Simulation summary

RbYP2O7 (space group P21/c) was studied in DFT (r2SCAN), where its electronic permittivity by r2SCAN equals 2.45.
Within DFT (r2SCAN), Ca3 In1 P3 (space group Pnma, no. 62) is found to have an electronic permittivity by r2SCAN of 8.26.